{"formula": "alpha-quartz SiO2", "sg": "No. 154", "case": "pair made of substitutional Ge on the Si site and substitutional B on the Si site, net spin 1 μB at charge -2 and 0 μB at charge -3, in a metastable form at charge -2", "xc": "DFT-r2SCAN", "remark": "it has rearranged away from the named sites; one charge is never the lowest (negative U); the pair isn't bound at some charges; an unsure charge correction; such barriers missed their lab check, and real ones can be far lower", "classical barrier to electron trapping by the defect in charge state -2, from configuration-coordinate curves [eV]": 0.12, "non-radiative electron-capture barrier by Marcus theory, starting from charge state -2 [eV]": 0.17, "non-radiative hole-capture barrier by Marcus theory, starting from charge state -3 [eV]": 1.70}
{"formula": "monoclinic ZrO2", "case": "substitutional Be on the Zr site, net spin 0 μB at charge 0 and 1 μB at charge -1, in a metastable form at charge 0", "xc": "HISS", "remark": "it has rearranged away from the named sites; the same atoms are lower as another defect; a lower electronic state was found; one charge is never the lowest (negative U); from an extrapolated curve; such barriers missed their lab check, and real ones can be far lower", "classical barrier to electron trapping by the defect in charge state 0, from configuration-coordinate curves [eV]": 0.01, "non-radiative electron-capture barrier by Marcus theory, starting from charge state 0 [eV]": 0.01}
{"formula": "alpha-Al2O3", "case": "pair made of the O vacancy and substitutional Ge on the Al site, net spin 1 μB at charge 0 and 0 μB at charge -1", "xc": "DFT-HSE06", "remark": "such barriers missed their lab check, and real ones can be far lower", "classical barrier to electron trapping by the defect in charge state 0, from configuration-coordinate curves [eV]": 0.15, "non-radiative electron-capture barrier by Marcus theory, starting from charge state 0 [eV]": 0.14}
{"formula": "wurtzite GaN", "sg": "No. 186", "case": "pair made of substitutional Ca on the Ga site and substitutional B on the Ga site, net spin 1 μB at charge 0 and 0 μB at charge -1", "xc": "HISS", "remark": "such barriers missed their lab check, and real ones can be far lower", "classical barrier to electron trapping by the defect in charge state 0, from configuration-coordinate curves [eV]": 1.00, "non-radiative electron-capture barrier by Marcus theory, starting from charge state 0 [eV]": 0.88, "classical hole capture barrier at charge -1 from the configuration coordinate diagram [eV]": 0.19, "non-radiative hole-capture barrier by Marcus theory, starting from charge state -1 [eV]": 0.15}
{"formula": "wurtzite AlN", "sg": "No. 186", "case": "substitutional Ir on the Al site, net spin 2 μB at charge 0 and 3 μB at charge -1", "xc": "HISS", "remark": "such barriers missed their lab check, and real ones can be far lower", "classical barrier to electron trapping by the defect in charge state 0, from configuration-coordinate curves [eV]": 0.84, "non-radiative electron-capture barrier by Marcus theory, starting from charge state 0 [eV]": 0.97, "non-radiative hole-capture barrier by Marcus theory, starting from charge state -1 [eV]": 1.51}
{"formula": "ordered Hf0.5Zr0.5O2", "sg": "No. 7", "case": "pair made of an interstitial H atom and substitutional W on the Hf site, net spin 1 μB at charge +2 and 2 μB at charge +1, in a metastable form at charge +1", "xc": "DD-r²SCAN", "remark": "the pair isn't bound at some charges; such barriers missed their lab check, and real ones can be far lower", "classical barrier to electron trapping by the defect in charge state +2, from configuration-coordinate curves [eV]": 0.93, "non-radiative electron-capture barrier by Marcus theory, starting from charge state +2 [eV]": 0.85}
{"formula": "monoclinic HfO2", "sg": "P21/c", "case": "Ba on Hf's site next to a vacancy of O, on the O site with 3 Hf neighbours at a mean 2.08 Å, net spin 1 μB at charge +1 and 0 μB at charge 0", "xc": "DFT-r2SCAN", "remark": "one charge is never the lowest (negative U); the host also self-traps holes; from an extrapolated curve; such barriers missed their lab check, and real ones can be far lower", "classical hole capture barrier at charge 0 from the configuration coordinate diagram [eV]": 0.12, "non-radiative hole-capture barrier by Marcus theory, starting from charge state 0 [eV]": 0.17}
{"formula": "wurtzite ZnO", "sg": "No. 186", "case": "substitutional Ir on the Zn site, net spin 2 μB at charge +1 and 3 μB at charge 0", "xc": "DFT-r2SCAN", "remark": "one charge would lose its carrier to a band; one vibration describes it poorly; such barriers missed their lab check, and real ones can be far lower", "classical barrier to electron trapping by the defect in charge state +1, from configuration-coordinate curves [eV]": 0.81, "classical hole capture barrier at charge 0 from the configuration coordinate diagram [eV]": 0.15}